In2GaN3 (I-4m2) was studied in DFT (PBEsol), where its density equals 6.736 g/cm³, its mean distance to the nearest neighbour equals 2.063 Å, its lattice constant a equals 3.398 Å, its lattice constant c equals 14.58 Å and its mean distance from the N site to its 4 nearest neighbours equals 2.091 Å. Ag3CuIn4 (Pmm2) was studied in DFT (LDA), where its calculated band gap equals 0.00 eV.